Calculated properties

Formula  Case  Functional  Remark  Standard Gibbs energy change at 25 °C [kJ/mol]
the aqueous conversion of [Hf(C8H4O4)(OH)2(H2O)3] (distorted pentagonal bipyramidal, singlet, ligand bound by 2 carboxyl O) to [Hf(C8H5O4)(OH)3(H2O)2] (octahedral, singlet, ligand bound by 1 carboxyl O, protonated at carboxyl O)  balanced by liquid water; ligand, in any protonation state: phthalate  r2SCAN-D4/SMD//B3LYP-D4 with no outer waters  not checked against measurements  -1.7
aqueous conversion of [La(C2H4NO2)(OH)(H2O)6]⁺ (square antiprismatic, singlet, ligand bound by 1 carboxyl O) to [La(C2H4NO2)(OH)(H2O)5]⁺ (capped trigonal prismatic, singlet, ligand bound by 1 carboxyl O)  balanced by liquid water; ligand, in any protonation state: glycinate  ωB97M-V/SMD//B3LYP-D4 with 12 explicit outer waters and a learned potential's vibrations  not checked against measurements; unsure by about 10 kJ/mol  8.0
aqueous conversion of [VOF3(OH)]²⁻ (trigonal bipyramidal, doublet) to [VOF3(OH)(H2O)]²⁻ (octahedral, doublet)  balancing H2O in the liquid state  ωB97M-V/SMD//B3LYP-D4 with 12 explicit outer waters and a learned potential's vibrations  not checked against measurements; unsure by about 10 kJ/mol  1.0
aqueous conversion of [La(C2O4)(OH)(H2O)5] (distorted dodecahedral, singlet, ligand bound by 2 carboxyl O) to [La(C2O4)(OH)(H2O)4] (pentagonal bipyramidal, singlet, ligand bound by 2 carboxyl O)  balanced by liquid water; ligand, in any protonation state: oxalate  PBE0-D3(BJ)/SMD//B3LYP-D4 with no outer waters  not checked against measurements  -6.2
the aqueous conversion of [Zr(C6H4NO2)(OH)(H2O)5]²⁺ (dodecahedral, singlet, ligand bound by 1 carboxyl O and 1 ring N) to [Zr(C6H5NO2)(OH)2(H2O)4]²⁺ (capped octahedral, singlet, ligand bound by 1 carboxyl O, protonated at ring N)  balanced by liquid water; ligand, in any protonation state: picolinate  LC-ωPBE-D3(BJ)/SMD//B3LYP-D4 with no outer waters  not checked against measurements  15.2
aqueous conversion of [Ce(C7H5O2)(H2O)7]²⁺ (capped square antiprismatic, doublet, ligand bound by 2 carboxyl O) to [Ce(C7H5O2)(H2O)6]²⁺ (dodecahedral, doublet, ligand bound by 2 carboxyl O)  balanced by liquid water; ligand, in any protonation state: benzoate  LC-ωPBE-D3(BJ)/SMD//B3LYP-D4 with no outer waters  not checked against measurements  -2.5
the aqueous conversion of [Ta(C5H9NO2)(OH)5] (octahedral, singlet, ligand bound by 1 carboxyl O, protonated at amine N) to [Ta(C5H8NO2)(OH)4] (octahedral, singlet, ligand bound by 1 amine N and 1 carboxyl O)  balanced by liquid water; ligand, in any protonation state: L-prolinate  LC-ωPBE-D3(BJ)/SMD//B3LYP-D4 with no outer waters  not checked against measurements  -22.3
aqueous conversion of [WO2(C2H2O3)(OH)2]²⁻ (distorted octahedral, singlet, ligand bound by 1 alcohol O and 1 carboxyl O) to [WO3(C2H2O3)(H2O)]²⁻ (octahedral, singlet, ligand bound by 1 alcohol O and 1 carboxyl O)  balanced by liquid water; ligand, in any protonation state: glycolate  ωB97M-V/SMD//B3LYP-D4 with no outer waters  not checked against measurements  7.6
aqueous conversion of [Mg(C3H2O4)(OH)(H2O)3]⁻ (octahedral, singlet, ligand bound by 2 carboxyl O) to [Mg(C3H2O4)(OH)(H2O)4]⁻ (octahedral, singlet, ligand bound by 1 carboxyl O)  balanced by liquid water; ligand, in any protonation state: malonate  ωB97M-V/SMD//B3LYP-D4 with no outer waters  not checked against measurements  17.3
aqueous conversion of [Ce(HO2)(O2)(H2O)5]⁺ (roughly capped square antiprismatic, singlet, ligand bound by 3 O and 1 OH, protonated at coordinated O) to [Ce(HO2)(O2)(H2O)4]⁺ (dodecahedral, singlet, ligand bound by 3 O and 1 OH, protonated at coordinated O)  balanced by liquid water; ligand, in any protonation state: peroxide  LC-ωPBE-D3(BJ)/SMD//B3LYP-D4 with no outer waters  not checked against measurements  -8.2
the aqueous conversion of [Ti(C2O4)(H2O)4]⁺ (octahedral, doublet, ligand bound by 2 carboxyl O) to [Ti(C2O4)(H2O)5]⁺ (capped octahedral, doublet, ligand bound by 2 carboxyl O)  balanced by liquid water; ligand, in any protonation state: oxalate  ωB97M-V/SMD//B3LYP-D4 with 12 explicit outer waters and a learned potential's vibrations  not checked against measurements; unsure by about 10 kJ/mol  15.0
aqueous conversion of [Cr(NO3)(OH)(H2O)4]⁺ (octahedral, quartet, ligand bound by 1 O) to [Cr(NO3)(OH)(H2O)3]⁺ (octahedral, quartet, ligand bound by 2 O)  balanced by liquid water; ligand, in any protonation state: nitrate  r2SCAN-D4/SMD//B3LYP-D4 with no outer waters  not checked against measurements; a structure keeps a stray imaginary mode  13.4